Computed values

We ran transition-state theory on HSE06-D3(BJ)//r²SCAN+rVV10 on the reaction HfCl4 → HfCl3* + Cl* on amorphous SiO2 surface with a Si-CH3 density of 4.1 nm⁻² (1.45 nm² cell, gas at 10 Pa) (remark: r2SCAN+rVV10 missed its lab check on sticking probabilities; an unconfirmed saddle; may include the release of crowding strain; one patch of a glass that a learned potential made; the slab may have a lower form; with estimated vibrations) and found that its base-10 logarithm of the per-site net rate in s⁻¹ at 150 °C, assuming no competing reactions is -11.7, its base-10 logarithm of the per-site net rate in s⁻¹ at 250 °C, assuming no competing reactions is -9.4, its base-10 logarithm of the per-site net rate in s⁻¹ at 350 °C, assuming no competing reactions is -7.9 and its base-10 logarithm of the per-site net rate in s⁻¹ at 450 °C, assuming no competing reactions is -6.7.